Q: What does PBEsol on HSE06 geometries give for Tc_Si in 4H-SiC (4H polytype, charge +1, spin 1, on the quasi-cubic site of Si, about C3v symmetry, nucleus: Tc with 4 C at 1.97 to 1.99 Å, part of the defect and with the most spin) (remark: not checked against measurements)?
A: The ⁹⁹Tc quadrupole coupling χ = eQV_zz/h is -7.53 MHz.